Pb2SSe (110) in P4/mmm, tetragonal, slab thickness = 8.9 Å by HSE03 => electron affinity 3.42 eV
delafossite LuAgO2 in R-3m, Pb substituting for Ag, 1 in 7 by DFT (PBEsol) => substitution energy 0.40 eV